Calculated properties

SevenNet-l3i5+D3(BJ) (machine-learned potential) predicts that the Cd_Zn (q = 0) defect in rhombohedral CdZnSeTe [R3m] (pure-element reservoirs, 28-atom supercell) has a formation enthalpy of 0.19 eV.

MACE-MPA-0 (machine-learned potential) gives a neutral N interstitial in Pt [Fm-3m] (27-atom cell, from the pure elements) a formation enthalpy of 2.27 eV.

PET-OMat-S (machine-learned potential) gives a neutral As vacancy (site 3 of 3) in InAlPAs [P3m1] (36-atom cell, from the pure elements) a formation enthalpy of 3.74 eV.

GGA-PBEsol gives the Vac_V (q = 0) defect (4-fold site) in rhombohedral VCoNiSi3 [R3m] (pure-element reservoirs, 36-atom supercell) a formation enthalpy of 1.79 eV.

GGA-PBE predicts that a neutral O vacancy (site 3 of 6) in Ga3AlO6 [Cm] (40-atom cell, from the pure elements) has a formation enthalpy of 4.71 eV.

SCAN predicts that the O_i (q = 0) defect in rock-salt tin(II) selenide [Fm-3m] (pure-element reservoirs, 32-atom supercell) (remark: doubtful: it includes the strain energy of another functional's geometry) has a formation enthalpy of -1.19 eV.

MACE-MPA-0 (machine-learned potential) gives the V_Te (q = 0) defect (site 2 of 3) in trigonal WMoSTe3 [P3m1] (pure-element reservoirs, 24-atom supercell) (remark: doubtful: it includes the strain energy of another functional's geometry) a formation enthalpy of 1.86 eV.

GGA-PBEsol predicts that a neutral H interstitial in rock-salt SrS [Fm-3m] (32-atom cell, S-rich) (remark: doubtful: it includes the strain energy of another functional's geometry) has a formation enthalpy of 1.75 eV.

SCAN predicts that the V_W (q = 0) defect in tetragonal W2Ge3 [I4/mmm] (supercell of 25 atoms, under germanium-rich conditions) (remark: doubtful: it includes the strain energy of another functional's geometry) has a formation enthalpy of 1.41 eV.

GGA-PBEsol predicts that the V_S (q = 0) defect in orthorhombic Ti2SO [Imm2] (pure-element reservoirs, 32-atom supercell) has a formation enthalpy of 3.88 eV.

PET-OMat-S (machine-learned potential) gives the La_Mg (q = 0) defect in trigonal Mg3La3TlGa2 [P3] (pure-element reservoirs, 27-atom supercell) a formation enthalpy of 0.61 eV.

GGA-PBEsol predicts that a neutral Sn vacancy (site 2 of 2) in MgCdSn2O6 [R3] (40-atom cell, from the pure elements) has a formation enthalpy of 10.92 eV.

GGA-PBEsol predicts that the V_Te (q = 0) defect (next to 1 Cd and 3 Zn) in trigonal ordered Cd0.5Zn0.5Te [P3m1] (pure-element reservoirs, 36-atom supercell) has a formation enthalpy of 2.72 eV.

GGA-PBE predicts that the Vac_Hf (q = 0) defect (site 1 of 2) in tetragonal AlHf2VO8 [I-4] (pure-element reservoirs, 24-atom supercell) has a formation enthalpy of 15.62 eV.

SevenNet-0 (machine-learned potential) gives the C_Ge (q = 0) defect in tetragonal Si2CGe [P-4m2] (pure-element reservoirs, 32-atom supercell) (remark: doubtful: it relaxed to a cell whose proportions differ from the given one's by over 8%) a formation enthalpy of 0.25 eV.

PET-OMAD-S (machine-learned potential) predicts that a neutral C vacancy in Ti2GaC MAX phase [P63/mmc] (32-atom cell, from the pure elements) has a formation enthalpy of 3.13 eV.

GGA-PBEsol predicts that the W_Ta (q = 0) defect in cubic TaW3 [Fm-3m] (supercell of 32 atoms, under tantalum-rich conditions) has a formation enthalpy of 0.38 eV.

PET-OMAD-S+D3(BJ) (machine-learned potential) gives a neutral W-on-Mo antisite in WMoS2Se2 [P3m1] (24-atom cell, from the pure elements) a formation enthalpy of 0.27 eV.

GGA-PBEsol predicts that the Al_Co (q = 0) defect (site 2 of 3) in cubic Co7Al9 [Pm-3m] (supercell of 32 atoms, under cobalt-rich conditions) has a formation enthalpy of 2.30 eV.

revTPSS gives the O_i (q = 0) defect in hexagonal Re2C [P63/mmc] (supercell of 24 atoms, under carbon-rich conditions) (remark: doubtful: it includes the strain energy of another functional's geometry) a formation enthalpy of 3.14 eV.

MACE-MPA-0+D3(BJ) (machine-learned potential) gives the O_i (q = 0) defect in monoclinic Y2TaNbO8 [C2] (pure-element reservoirs, 24-atom supercell) a formation enthalpy of 1.35 eV.

MACE-MPA-0 (machine-learned potential) gives the V_Co (q = 0) defect in γ′-TaCo3 (supercell of 32 atoms, under cobalt-rich conditions) a formation enthalpy of 2.00 eV.

GGA-PBEsol predicts that the Nb_Cu (q = 0) defect in sulvanite-type copper niobium sulfide (pure-element reservoirs, 32-atom supercell) has a formation enthalpy of 1.27 eV.

GGA-PBEsol gives the V_Mg (q = 0) defect (site 3 of 3) in tetragonal Mg4SnSi3N8 [P-4] (pure-element reservoirs, 32-atom supercell) a formation enthalpy of 5.99 eV.